Simulation summary

1. beta-Si$_3$N$_4$, substitutional Ir impurity at the Si site (Ir$_\text{Si}$): r2SCAN with HSE06 band edges ZPL energy for hole capture by the -1 charge state 2.92 eV, lattice reorganization energy λ (h⁺ capture, initial q = -1) 0.70 eV, average phonon energy for hole capture in charge state -1 97 meV, lower limit of the Huang-Rhys parameter for hole capture at q = -1 7.2, classical energy barrier for hole capture by multiphonon emission at charge -1 1.77 eV, photoluminescence linewidth at 300 K for recombination of a valence-band hole with the defect in charge state -1 0.63 eV
2. 2H-WS$_2$ in P6$_3$/mmc, No. 194, substitutional Co impurity at the W site (Co$_\text{W}$): DD-RSH-CAM (remark: this method missed its lab check on levels) ZPL energy for hole capture by the -2 charge state 0.98 eV, lattice reorganization energy λ (h⁺ capture, initial q = -2) 0.03 eV, PL band maximum ħω_max for radiative capture of a VBM hole in charge state -2 0.95 eV, photoluminescence linewidth at 300 K for recombination of a valence-band hole with the defect in charge state -2 0.10 eV
3. 4H-SiC in P6$_3$mc, No. 186, substitutional Ti impurity at the C site (Ti$_\text{C}$), at the 2b Wyckoff position with 4 Si nearest neighbours, average distance 1.88 Å: r2SCAN with HSE06 band edges (remark: this method missed its lab check on levels) ZPL energy for hole capture by the +1 charge state 1.64 eV, lattice reorganization energy λ (h⁺ capture, initial q = +1) 0.29 eV, average phonon energy for hole capture in charge state +1 83 meV, lower limit of the Huang-Rhys parameter for hole capture at q = +1 3.5, classical energy barrier for hole capture by multiphonon emission at charge +1 1.55 eV, photoluminescence linewidth at 300 K for recombination of a valence-band hole with the defect in charge state +1 0.38 eV
4. ZrO2 in P42/nmc, Nb on Zr's site: DD-RSH-CAM (remark: this method missed its lab check on levels) ZPL energy for hole capture by the 0 charge state 4.65 eV, lattice reorganization energy λ (h⁺ capture, initial q = 0) 1.26 eV, average phonon energy for hole capture in charge state 0 73 meV, lower limit of the Huang-Rhys parameter for hole capture at q = 0 17.2, classical energy barrier for hole capture by multiphonon emission at charge 0 2.29 eV, PL band maximum ħω_max for radiative capture of a VBM hole in charge state 0 3.39 eV